Formula  Space group  Functional  Resistivity temperature coefficient α at 300 K [% per K]  Electrical resistivity at 77 K [μΩ-cm]  Resistivity of a 8 nm nanowire along the most favorable of the three axes at 300 K [μΩ-cm]  Current-weighted electron mean free path at 300 K [nm]  Drude lifetime τ_D at T = 300 K [fs]  Wiedemann–Franz estimate of κ_e at T = 300 K [W/m·K]
Ta₂Si  I4/mcm, tetragonal  PBEsol + spin-orbit coupling  0.36  6.8  48  7.2  16  18